Computed values

compound & space group & system & theory & cell length a [angstrom] & b-axis lattice constant [angstrom] & c-axis length [angstrom] & ρ$_{calc}$ [g/cm³] & average nearest-neighbor distance [angstrom] & distance from vanadium to the closest atom in its first coordination shell [angstrom] \\
\hline
TiVN$_2$ & Pmm2 & +1% (010) biaxial strain & r2SCAN meta-GGA & 2.689 & 2.801 & 4.926 & 5.675 & 2.095 & 2.078 \\